Within DD-PBE0 on HSE06 geometries, a Na interstitial complexed with a substitutional Pt atom (Na_{i}–Pt_{Si}) in diamond cubic Si (Fd-3m) (q = 0, S = 1/2, approximately C1 symmetry) (remark: the ground state is unsure) is found to have a total spin population on the Na atoms of 0.01 electrons, a total spin population on the Pt atoms of 0.19 electrons and a total spin population on the Si atoms of 0.80 electrons.